Computed values

DFT (PBEsol) gives Ti₃Mo₅ [Im-3m] (at the lattice parameters of V₃Mo₅) a N(E) within ~0.2 eV of E_F of 1.143 states/eV per atom, a G_H of 42.49 GPa, a VRH Young's modulus of 120.9 GPa, a C11 of 369.2 GPa, a C12 of 208.7 GPa and a C44 of 26.96 GPa. HSE06 hybrid DFT predicts that GeZr2C2Sn [I-4m2] has a formation energy from the elements of 0.33 eV atom⁻¹. EAM (force field) gives Ti₅Co₄Al [P4/mmm] (under biaxial strain of -1% in the (110) plane) (remark: doubtful: it relaxed to a cell whose proportions differ from the given one's by over 8%) a volume per atom of 14.7 Å³ per atom. r2SCAN meta-GGA gives HgCd₂S₂Te [P3m1] a volume per atom of 28.7 Å³ per atom.